According to r²SCAN, P42/nmc tetragonal ZrO2, Al on 6.25% of cation sites, compensating O vacancies on 1.56% of O sites (in-plane lattice fixed to the polar phase's (111) plane at +3% biaxial strain, most stable orientation of this phase, one Zr30Al2O63 special quasirandom structure) (remark: not checked against measurements; the tetragonal cell is distorted, and is tetragonal only on average) has a tr(ε_∞)/3 of 4.86.

According to HSE, silicon at the hafnium position in ordered Hf0.5Zr0.5O2 in #2 (ordered phase of the alloy) has a closest silicon–oxygen distance, charge state -1 of 1.66 angstrom, an off-center displacement of Si (charge state -1) of 0.61 angstrom, a closest silicon–oxygen distance, charge state -2 of 1.77 angstrom and an off-center displacement of Si (charge state -2) of 0.49 angstrom.

According to LAK on r2SCAN geometries, an O atom (neighbours Ga at 1.87 Å (which has 4 O), In at 2.07 Å (5 O), In at 2.13 Å (4 O); 3.26 Å from the defect) at an O vacancy (charge 0; the missing O was bonded to 2 In and 1 Ga; nearest metals In at 1.9 Å, In at 1.9 Å, Ga at 3.0 Å, In at 3.1 Å and Ga at 3.5 Å) in amorphous InGaZnO4 (remark: such values missed their lab check; a learned potential made the glass) has a ¹⁷O NMR quadrupolar coupling parameter C_Q of 3.89 MHz and an asymmetry parameter of the nuclear quadrupole interaction of 0.56.

According to scalar-relativistic LDA, an isolated pair of neutral Ge and Ba atoms (lowest electronic state found, spin-unrestricted) (remark: unlike r2SCAN's) has a net number of unpaired electrons at 0.45 Å of 2 and a net number of unpaired electrons at 2.4 Å of 0.00.